{"compound": "bare Cu(111)", "system": "surface Cu atom (bonded to 9 Cu, and to Br and Zr of the adsorbate; 0.1 Å above the adsorbate-free surface's top heavy atom; one of 2 alike) beside intact adsorbed ZrBr4, coverage 1.14 per nm²", "method": "RPBE ΔSCF on r2SCAN+rVV10 geometries", "remark": "its lab check passed, but had no case like this", "Cu 2p3/2 BE (vs. EF, one-point calibration to experiment) [eV]": 932.64, "Cu 2p3/2 relative binding energy (substrate line set to zero) [eV]": -0.17}